one additional C atom incorporated in an amorphous Ta36Si14N50 matrix, in one cell, at the most stable site, with nearby atoms Si 1.91, Ta 2.09, Ta 2.25, Ta 2.29, Ta 2.30 Å away, without zero-point energy / r2SCAN (remark: not checked against measurements; the glass itself settled at a site, which makes this unsure; a learned potential made the glass) / solution energy at the most stable site (per atom, from diamond): 0.16 eV